According to r2SCAN, with independent particles, Ni₂ZnSi₂ in P3̄m1, no. 164 has a film extinction coefficient at 193 nm of 2.61, a refractive index n of the film at 193 nm of 1.86 and a layer thickness d (OD = 3, λ = 193 nm) of 41 nm.
According to r2SCAN+rVV10, with independent particles, Sc5SiTe4 in I4/m has a film extinction coefficient at 193 nm of 1.83 and a refractive index n of the film at 193 nm of 1.85.
According to r2SCAN with the gap of HSE06, with independent particles, AgReF₆ in P4₂/mcm, no. 132 has a film extinction coefficient at 193 nm of 0.37 and a refractive index n of the film at 193 nm of 2.17.
According to r2SCAN, with independent particles, LaAg10Al2 in Fmmm has a film extinction coefficient at 193 nm of 1.50 and a refractive index n of the film at 193 nm of 0.99.
According to r2SCAN, with independent particles, Cs₂Au₄Cd₅ in Fmmm, no. 69 has a film extinction coefficient at 193 nm of 0.88 and a refractive index n of the film at 193 nm of 0.93.
At the r2SCAN, with independent particles level, Ti in Fm-3m shows a film extinction coefficient at 193 nm of 1.40, a refractive index n of the film at 193 nm of 0.92 and a layer thickness d (OD = 3, λ = 193 nm) of 81 nm.
According to r2SCAN, with independent particles, ZrPd6Cu in P4/mmm has a film extinction coefficient at 193 nm of 1.80 and a refractive index n of the film at 193 nm of 1.24.
According to r2SCAN, with independent particles, Y₃ZrF in Pm3̄m, no. 221 has a film extinction coefficient at 193 nm of 1.34 and a refractive index n of the film at 193 nm of 0.77.
According to r2SCAN+U with the gap of HSE06, with independent particles, Fe₉Ga₇O₂₄ in P1, no. 1 has a film extinction coefficient at 193 nm of 1.02 and a refractive index n of the film at 193 nm of 2.01.
At the r2SCAN with the gap of HSE06, with independent particles level, Al₂SiSe in I4̄2d, no. 122 shows a film extinction coefficient at 193 nm of 2.51 and a refractive index n of the film at 193 nm of 1.55.
According to r2SCAN with the gap of HSE06, with independent particles, 3R-AgScO₂ has a film extinction coefficient at 193 nm of 1.12 and a refractive index n of the film at 193 nm of 2.07.
At the r2SCAN, with independent particles level, Ho₆BiO₁₂ in R3̄, no. 148 shows a film extinction coefficient at 193 nm of 0.25 and a refractive index n of the film at 193 nm of 2.60.
At the r2SCAN, with independent particles level, Ba₃Ag₃In in Cmcm, no. 63 shows a film extinction coefficient at 193 nm of 1.32 and a refractive index n of the film at 193 nm of 0.89.
According to r2SCAN+rVV10 with the gap of HSE06, with independent particles, ScSbS₃ in P2₁/m, no. 11 has a film extinction coefficient at 193 nm of 2.60 and a refractive index n of the film at 193 nm of 1.78.
At the r2SCAN, with independent particles level, Sc₆O₅ in C2/m, no. 12 shows a film extinction coefficient at 193 nm of 0.44 and a refractive index n of the film at 193 nm of 1.50.
According to r2SCAN+D4 with the gap of HSE06, with independent particles, rhombohedral Sb₂Se₃ has a film extinction coefficient at 193 nm of 1.55 and a refractive index n of the film at 193 nm of 0.91.